Calculated properties

r2SCAN+rVV10 run on Ga5AsN6 (Cmc21) finished: volume = 12.2 Å³ per atom
DFT (r2SCAN) run on L21 Cu2MnIn finished: formation energy = -0.06 eV per atom
DFT (r2SCAN) run on GaAl3As4 (P-4m2) finished: lattice thermal conductivity along a at 300 K by the Boltzmann equation in r2SCAN = 51.77 W/(m K), lattice thermal conductivity along b at 300 K by the Boltzmann equation in r2SCAN = 51.77 W/(m K), lattice thermal conductivity along c at 300 K by the Boltzmann equation in r2SCAN = 39.10 W/(m K), free path beyond which half of the heat is carried at 300 K by the Boltzmann equation in r2SCAN = 262.5 nm, mean lattice thermal conductivity with one isotope of each element at 300 K by the Boltzmann equation in r2SCAN = 48.09 W/(m K), share of the heat-carrying phonons' scattering that is by four-phonon collisions at 300 K by the Boltzmann equation in r2SCAN = 10.4 %
DFT (r2SCAN) run on RuRhAl4 (P4/mmm) finished: volume = 13.8 Å³ per atom
r2SCAN+U run on Lu2BiGa3Mo2O12 (I41/acd, #142) (remark: the magnetic order is undecided) finished: net magnetic moment = 0.00 μB per atom
r2SCAN+rVV10 run on Ba4InSb3O12 (P4/mmm, #123) finished: net magnetic moment = 0.00 μB per atom
hybrid DFT (HSE06) run on TlBaLaSi3O9 (P-1, #2), temperature: 300 finished: lattice thermal conductivity in HSE06 at 300 K in the best direction = 0.86 W/(m K), mean lattice thermal conductivity with one isotope of each element at 300 K by the Boltzmann equation in HSE06 = 0.76 W/(m K), share of the heat-carrying phonons' scattering that is by four-phonon collisions at 300 K by the Boltzmann equation in HSE06 = 16.7 %, free path beyond which half of the heat is carried at 300 K by the Boltzmann equation in HSE06 = 1.7 nm, lattice thermal conductivity along a at 300 K by the Boltzmann equation in HSE06 = 0.74 W/(m K), lattice thermal conductivity along b at 300 K by the Boltzmann equation in HSE06 = 0.72 W/(m K)
DFT (r2SCAN) run on (001)-oriented LaInBi2 surface (P21/m, #11) finished: surface energy = 0.64 J/m²
hybrid DFT (HSE06) run on AlTi2AsO8 (I-42d, #122) finished: calculated band gap = 4.03 eV
r2SCAN+U run on K2FeO3 (Cmcm, #63) finished: volume = 15.2 Å³ per atom
DFT (r2SCAN) run on Li4PdH5 (I4/m, #87) finished: volume = 8.0 Å³ per atom
Boltzmann transport with scattering in proportion to the density of states (r2SCAN's bands fitted to HSE06's, with spin-orbit coupling) run on NaZn2AlTe4 (I-42m, #121), temperature: 900, bands: hse06, doping: 19 finished: Seebeck coefficient with 10¹⁹ electrons per cm³ at 900 K, with scattering in proportion to the density of states = -157 μV/K, Seebeck coefficient with 10¹⁹ holes per cm³ at 900 K, with scattering in proportion to the density of states = 374 μV/K
DFT (r2SCAN) run on Sc2Ni2GeTe (I-42d, #122) finished: net magnetic moment = 0.00 μB per atom
DFT (r2SCAN) run on RuSb2O6 (P42/mnm) finished: formation energy = -1.31 eV per atom
hybrid DFT (HSE06) run on YAcO3 (Pnma) finished: calculated least direct gap = 5.97 eV, calculated band gap with spin-orbit coupling = 5.79 eV
Boltzmann equation in r2SCAN run on Mn2Ru(CN)6 (P-31m) finished: share of the lattice thermal conductivity that is tunnelling between modes at 300 K by the Boltzmann equation in r2SCAN = 13.00 %, mean width of the phonons, as a share of their frequency, at 300 K by the Boltzmann equation in r2SCAN = 5.20 %
DFT (r2SCAN) run on Zn2GaPS2 (Cmc21, #36) finished: volume = 19.9 Å³ per atom
DFT (r2SCAN) run on LiCuSb (F-43m), (111) surface finished: surface energy = 0.76 J/m²
HSEsol run on SrSm2Se4 (I-42d, #122) (remark: 4f moments left out) finished: net magnetic moment = 0.00 μB per atom
r2SCAN with the gap of HSE06, with independent particles run on BaB4O7 (barium tetraborate) (Pmn21, #31) finished: highest principal long-wave refractive index = 1.74, energy of the single oscillator that stands for its dispersion = 15.3 eV
DFT (r2SCAN) run on Lu2MoO6 (P321, #150) finished: shear modulus = 51 GPa, Young's modulus = 135 GPa
phonons at Γ and the response to a field (r2SCAN) run on InO (indium(II) oxide) (I4/mmm, #139), temperature: 900, bands: hse06, carriers: electrons, doping: 19 finished: static permittivity, as AMSET was given it = 10.2, polar phonon's effective energy = 63 meV
r2SCAN, from the optical spectrum run on ZnSc8Hf6N15 (R3m) finished: plasma energy of the free electrons = 4.38 eV
HSE06+D3 run on Mg3PN (R-3) finished: net magnetic moment = 0.00 μB per atom